Calculated properties

r2SCAN+D3(BJ) run on Si3GeS4 (C2) (remark: doubtful: the cell and its end members may not have kept one structure) finished: energy of mixing ΔE_mix (reference states: SiS and GeS, both in space group Imma) = 0.694 meV/atom